Calculated properties

r²SCAN+rVV10 gives AgScTe2 (I-42d) a density of 5.05 g/cm^3 and an atomization energy per atom of 3.82 eV/atom. HSEsol predicts that Hg2CdZnS4 (P2) has a calculated band-gap energy of 1.06 eV. r²SCAN+rVV10 predicts that CsK2Sc9Te12 (P-3m1) has a density of 5.08 g/cm^3, an energy above the convex hull of competing phases of -1 meV per atom, an atomization energy per atom of 4.37 eV/atom and a Fermi-level density of states of 0.35 per eV per atom. r²SCAN gives the (001) face of Mg9In14GeS32 (P1) (remark: may be polar) a specific surface energy of 0.49 J/m^2.